Simulation summary

[1-10]-axis Σ11 (332) symmetric tilt CSL boundary with oxygen solute atoms in body-centred cubic molybdenum, interstitial, 1.07 solute atoms per nm² / r2SCAN / d_min(O-Mo): 2.02 Å / net Bader charge of the O solute atom: -1.24 e / expansion normal to the boundary relative to the clean boundary: 0.06 Å
one cesium atom on free-standing graphene with a six-atom hole (one ring) whose 6 rim atoms are replaced by oxygen / r²SCAN+rVV10 (remark: this method missed its lab check) / binding strength at the deepest site, measured from the isolated atom (positive if bound): 2.38 eV / energy at the top of the pass-through barrier, relative to the atom far from the sheet: -2.05 eV / adsorption energy at the most stable site relative to bulk Cs, negative if more stable than the bulk: -1.60 eV / energy relative to bulk Cs at the transition state for passing through: -1.28 eV / ΔE at the most stable site, relative to an adatom on the defect-free sheet: -0.63 eV / transition-state energy of through-layer migration, adatom on the pristine layer as reference: -0.31 eV
a Si dangling bond (backed by two N and one O) near the interface of Si4O5N2 on Si(001), 4.1 Å into the amorphous Si4O5N2 from interface 1, total charge 0, reaction: Si• + NH3 → Si-NH2 + H / LC-ωPBE (remark: one path at one site in one model; the bonds that change differ from those named; not checked against measurements) / ETS − EFS: 0.26 eV
Pca2_1 HfO2 (010) slab in vacuum (3 cation layers), polar axis c, bare / r²SCAN+rVV10 (remark: not checked against measurements; it may have no barrier to the lower form; only metastable) / surface stress fxx (x along the 5.04 Å cell edge, tensile > 0): 0.35 N/m / diagonal component of the surface stress tensor perpendicular to the 5.04 Å lattice vector (tension taken as positive): 2.49 N/m / magnitude of the surface shear stress along the 5.04 Å cell edge: 3.92 N/m
β-Si3N4(0001) with 6.0 NH2 and 6.0 NH per nm², reaction N-H* + AlMe2Cl → N-AlMeCl* + CH4 (first ligand exchange), 1.50 nm² cell / RPBE//r²SCAN+rVV10 (remark: not checked against measurements) / adsorption energy before reaction (negative if bound): -0.81 eV / energy of reaction between isolated reactants and isolated products: -0.91 eV / reaction energy at the most stable site found, from separated reactants to separated products: -1.09 eV / ΔE_rxn from the separated reactants to the adsorbed products, prior to desorption: -0.74 eV / desorption energy of the volatile product: -0.18 eV
diamond cubic Si (Fd-3m), Al on Si's site next to Zn on Si's site, charge 0, spin 1/2, about Cs symmetry, nucleus: Zn with 3 Si at 2.32 to 2.39 Å and 1 Al at 2.88 Å, part of the defect, 2.39 Å from the atom with the most spin / r²SCAN on HSE06 geometries (remark: the cell is far too small for this state) / ⁶⁷Zn electric quadrupole coupling e²qQ/h: 57.8 MHz / spin-up minus spin-down electron count in the atom's Voronoi cell: 0.069 electrons
bulk Si (Fd-3m) containing In_Si defects at a site fraction of 0.463% (2.3×10²⁰ cm⁻³), periodic array of neutral dopants, at the undoped r2SCAN lattice, no spin-orbit coupling / LAK on r²SCAN geometries (remark: not checked against measurements) / ΔE_VBM (doped minus undoped, host cores aligned): 0.099 eV / band-unfolding weight of the VBM state: 81 % / indium character of the valence band edge: 6.1 % / EC(doped) − EC(undoped) with the host cores aligned: 0.016 eV / remaining spectral weight at the bottom of the conduction band: 99 % / In character at the bottom of the conduction band: 0.4 %
cubic niobium (Nb) (Im-3m), in tension along [100], other stresses relaxed / r2SCAN / lateral strain normal to both the tensile axis and [010] at 1% elongation: -0.3 % / lateral strain normal to both the tensile axis and [010] at 2.5% elongation: -0.8 % / lateral strain normal to both the tensile axis and [010] at 5% elongation: -1.6 %